Compound & Symmetry & System & Method & Remark & Result & experimental value \\
\hline
NbMoSe3Te & P3m1 & - & rev-vdW-DF2 & - & density of states within about 0.2 eV of the Fermi level 0.660 states/eV per atom & - \\
WZrS2Te2 & P-6m2 & +1.5% biaxial strain in the (0001) plane & PBE & - & density of states within about 0.2 eV of the Fermi level 0.493 states/eV per atom & - \\
AlB2-type HfB2 & P6/mmm & - & PBE & - & density of states within about 0.2 eV of the Fermi level 0.099 states/eV per atom; shear modulus (Hill average) 247.4 GPa; Young's modulus (Hill average) 558.4 GPa; elastic constant C11 602.9 GPa; elastic constant C12 60.24 GPa; elastic constant C13 120.2 GPa & shear modulus = 228 GPa, Young's modulus = 520 GPa (approximate value) \\
NiAs-type FeS & P6$_{3}$/mmc & same cell size and shape as FeSe & PBEsol & - & density of states within about 0.2 eV of the Fermi level 1.124 states/eV per atom; mean Fermi velocity 2.806 10⁵ m/s; spin polarisation near the Fermi level -39.12 %; largest spin moment on one atom 2.422 μB & unstrained FeS (NiAs type, P63/mmc): ordered moment = 4 μB (for Fe) \\
Fe$_{2}$Ni$_{2}$Pt & Cm & +3% isotropic strain within the (001) plane & PBE & - & density of states within about 0.2 eV of the Fermi level 0.927 states/eV per atom; spin polarisation near the Fermi level -63.58 %; largest spin moment on one atom 2.804 μB & - \\
SnTe$_{4}$Ti & P2/m & uniaxial strain ∥ [010]: -2% & vdW-DF-cx & - & density of states within about 0.2 eV of the Fermi level 0.552 states/eV per atom & - \\
Pt2PdNiSi4 & Pm & at 12 GPa & LDA & - & density of states within about 0.2 eV of the Fermi level 0.258 states/eV per atom & - \\
B$_{3}$Ga$_{3}$Sc & R3m & - & PBEsol & - & density of states within about 0.2 eV of the Fermi level 0.354 states/eV per atom & - \\
MoNb & Cmmm & - & PBEsol & - & density of states within about 0.2 eV of the Fermi level 0.611 states/eV per atom; mean Fermi velocity 7.826 10⁵ m/s & - \\
PtNi3 & P2/m & - & revTPSS & - & density of states within about 0.2 eV of the Fermi level 1.231 states/eV per atom; mean Fermi velocity 3.069 10⁵ m/s; spin polarisation near the Fermi level -55.94 %; largest spin moment on one atom 0.711 μB & - \\
BaPtO2 & R-3m & - & PBEsol & - & density of states within about 0.2 eV of the Fermi level 1.883 states/eV per atom; mean Fermi velocity 1.266 10⁵ m/s & - \\
In$_{3}$Li & Pm-3m & - & PBEsol & doubtful & density of states within about 0.2 eV of the Fermi level 0.446 states/eV per atom; mean Fermi velocity 10.56 10⁵ m/s & - \\